According to GAM, Ca2P [Pnnm] has a formation energy of -0.5 eV per atom. At the rMS-RPBEl level, NaKSe [P4/nmm] shows a formation energy of -0.9 eV per atom.